First-principles data

CHCCHCHCCH* on Rh(100) / optB88-vdW//rev-vdW-DF2 (remark: the same calculation in rev-vdW-DF2 missed its lab check) / adsorption energy (negative values indicate binding): -6.30 eV / formation energy with CH4(g) and H2(g) as reference states: 4.93 eV
gas-phase ligand exchange between SiH2I2 and SnCl4 to form SiHClI2 and SnHCl3 / transition-state theory with Eckart tunneling on CCSD(T)//ωB97X-D3(BJ) (remark: not checked against measurements; its basis overbinds saddles with such heavy atoms, so the barrier is probably too low) / log10 of the high-pressure-limit rate constant (cm³ molecule⁻¹ s⁻¹) at 100 °C: -33.1 / log10 of the high-pressure-limit rate constant (cm³ molecule⁻¹ s⁻¹) at 200 °C: -29.4 / log10 of the high-pressure-limit rate constant (cm³ molecule⁻¹ s⁻¹) at 300 °C: -27.0 / log10 of the high-pressure-limit rate constant (cm³ molecule⁻¹ s⁻¹) at 400 °C: -25.3